{"formula": "Mo(110) with one threefold-site O atom per two top-layer Mo atoms (2×1 periodicity)", "case": "surface Mo atom (bonded to 2 O and 10 Mo, and to Zn of the adsorbate; 1.1 Å below the adsorbate-free surface's top heavy atom) beside intact adsorbed ZnEt2, adsorbed at an areal density of 0.89/nm²", "xc": "PBEsol ΔSCF on r2SCAN+rVV10 geometries", "remark": "its lab check passed, but had no case like this; at best metastable, as a reacted form is lower", "core-level Mo 3d5/2 binding energy (from the Fermi level, calibrated to one measured line) [eV]": 228.19, "core-level Mo 3d5/2 binding-energy shift (relative to the substrate's own line) [eV]": 0.29}